CdSe (cadmium(II) selenide) in No. 166 | PET-OMat-S+D3(BJ) (machine-learned potential) | G_Hill 12.85 GPa | E_VRH 33.27 GPa | c11 68.73 GPa | c12 34.49 GPa | c13 10.05 GPa | c33 29.69 GPa [measured: CdSe (P63mc): shear modulus = 15.3 GPa, Young's modulus = 50 GPa]
A15 elemental tantalum | SevenNet-l3i5 (machine-learned potential) | polycrystalline P-wave velocity 3.770 km s⁻¹ | polycrystalline transverse sound velocity 1.536 km s⁻¹ | Debye temperature from elastic wave velocities 195.0 K [measured: Ta (Im-3m): longitudinal speed of sound = 4.1 km/s (polycrystal, 293 K), transverse speed of sound = 2.03 km/s; Ta (phase not stated): Debye temperature = 245 K (100 to 300 K, calorimetric, chosen to fit specific heat at 100-300 K)]